DFT results

When the (110) surface of NbRh2Al3 (P4/mmm) (6.2 Å film) is calculated with DFT-PBEsol, the E_surf is 2.14 J/m².
When orthorhombic MnCo2PdNi4 (Pmmm) is calculated with DFT-PBEsol, the near-Fermi-level density of states (DOS, window half-width ≈ 0.4 eV) is 1.398 states/eV per atom, the spin polarization near the Fermi level is -33.10 % and the largest atomic spin magnetic moment is 2.858 Bohr magnetons.
We ran DFT-HSE06 on WTi2SiC4 (Pm) and found that its formation enthalpy is 0.01 eV/atom.
We ran r2SCAN+D3(BJ)-ATM on a ruthenium atom occupying a scandium lattice site (Ru_Sc) in scheelite ScVO4 (1 in 10) and found that its net spin magnetic moment per cell is 1 Bohr magnetons and its largest atomic spin magnetic moment is 0.733 Bohr magnetons.
When the (001) surface of CdAs2 (P41212) (5.1 Å film) is calculated with WC (remark: doubtful: it includes the strain energy of another functional's geometry), the E_surf is 0.33 J/m².
When Ru2PtAl3 (Cmmm) is calculated with DFT-HSE06, the near-Fermi-level density of states (DOS, window half-width ≈ 0.4 eV) is 0.181 states/eV per atom.
When the (10-10) Ti2ZnN MAX phase surface (5.2 Å film) is calculated with DFT-PBEsol, the E_surf is 2.22 J/m².
When the (001) orthorhombic V2WSi6 surface (C222) (12.7 Å film) is calculated with r2SCAN+SOC, the near-Fermi-level density of states (DOS, window half-width ≈ 0.2 eV) is 0.477 states/eV per atom, the largest atomic spin magnetic moment is 1.417 Bohr magnetons and the maximum absolute m_orb over all atomic sites is 0.021 Bohr magnetons.
When the (010) orthorhombic GaNbO4 surface (Pnc2) (9.3 Å film) is calculated with optPBE-vdW (remark: doubtful: it includes the strain energy of another functional's geometry), the E_surf is 1.37 J/m².
When the (001) surface of Ru2Rh3Pt4 (C2/m) (11.6 Å film) is calculated with DFT-PBEsol, the E_surf is 2.25 J/m².
When a neutral O vacancy in Rb3OI (P63/mmc) (30-atom cell) is calculated with LAK (remark: doubtful), the net spin magnetic moment per cell is 0.266 Bohr magnetons and the largest atomic spin magnetic moment is 0.010 Bohr magnetons.
When a neutral selenium vacancy (V_Se) (site 1 of 5) in trigonal NbW3Se5Te3 (P3m1) (36-atom cell) is calculated with rVV10, the near-Fermi-level density of states (DOS, window half-width ≈ 0.4 eV) is 0.301 states/eV per atom.
We ran PET-OMat-S (machine-learned potential) on monoclinic Ag3Al5 (Cm) and found that its Hill shear modulus is 35.98 GPa, its Young's modulus E in the Hill approximation is 94.30 GPa, its ν (Hill average) is 0.311, its longitudinal acoustic velocity (polycrystalline average) is 4.816 km/s, its speed of sound (shear waves, polycrystal) is 2.524 km/s and its elastic Debye temperature θD is 327.8 K.
We ran DFT-HSE06 on a neutral antimony vacancy (V_Sb) in a sheet of TiSbSe4 (36-atom cell) and found that its work function Φ is 5.70 eV.
When ScCuB (Cmcm) is calculated with DFT-PBEsol, the lowest ω_opt(Γ) (< 0 if imaginary) is 140.4 cm⁻¹.
We ran r2SCAN+D3(BJ) on monoclinic ZrVSnSe6 (Cm) and found that its near-Fermi-level density of states (DOS, window half-width ≈ 0.2 eV) is 0.396 states/eV per atom, its spin polarization near the Fermi level is 61.29 % and its largest atomic spin magnetic moment is 1.439 Bohr magnetons.